Calculated properties

Task: estimate the rVV10 result for the V_S× defect in Nb2 S1 Se3 (space group P6̄m2, No. 187) (36-atom cell).
Answer: density of states within about 0.4 eV of the Fermi energy 0.687 states/eV per atom

Task: estimate the r²SCAN result for the Hf_Ta× defect (site 1 of 2) in Hf1 N6 Ta2 Zr3 (space group Cm, No. 8) (36-atom cell).
Answer: density of states within about 0.4 eV of the Fermi energy 0.317 states/eV per atom

Task: estimate the rVV10 result for V substituting for Hf (site 1 of 2) in TiHf2TaSe8 (space group P2/m) (1 in 4).
Answer: density of states within about 0.4 eV of the Fermi energy 0.480 states/eV per atom, spin polarisation in the vicinity of the Fermi level 26.96 %, cell spin magnetic moment 1.59 μB and max. atomic spin moment ms 1.420 μB

Task: estimate the PBEsol result for Sb substituting for Sn (site 1 of 2) in Pd12AgSn3 (space group P4/mmm) (1 in 6).
Answer: density of states within about 0.4 eV of the Fermi energy 0.684 states/eV per atom

Q: What does MS-PBEl give for Ir1 Mo1 O6 Ru1 (space group P3m1, No. 156)?
A: The density of states within about 0.4 eV of the Fermi energy is 0.267 states/eV per atom, the spin polarisation in the vicinity of the Fermi level is -3.00 % and the max. atomic spin moment ms is 1.733 μB.

Q: What does LDA give for a neutral N vacancy in Nb2CN (space group Cmc21) (32-atom cell)?
A: The density of states within about 0.4 eV of the Fermi energy is 0.513 states/eV per atom.

Q: What does r2SCAN+SOC give for CsCl-type PdAl?
A: The density of states within about 0.4 eV of the Fermi energy is 0.323 states/eV per atom.

Task: estimate the optB88-vdW result for In1 Mg1 Y1 (space group P6̄2m, No. 189).
Answer: density of states within about 0.4 eV of the Fermi energy 0.358 states/eV per atom

Q: What does r²SCAN give for Ga2 Mn2 Ni1 Pd9 (space group Cm, No. 8) (close pair)?
A: The density of states within about 0.4 eV of the Fermi energy is 0.524 states/eV per atom, the spin polarisation in the vicinity of the Fermi level is -27.39 % and the max. atomic spin moment ms is 4.252 μB.

Task: estimate the HISS result for the Se_Te defect in As1 Sc2 Te1 (space group R3̄m, No. 166) (1 in 7).
Answer: density of states within about 0.4 eV of the Fermi energy 0.349 states/eV per atom

Task: estimate the r2SCAN+SOC result for Ca2PdZn3Al4 (space group P-4m2).
Answer: density of states within about 0.4 eV of the Fermi energy 0.429 states/eV per atom

Task: estimate the r²SCAN result for the Au_Ti defect in H-phase Ti₂AlC (1 in 16).
Answer: density of states within about 0.4 eV of the Fermi energy 0.463 states/eV per atom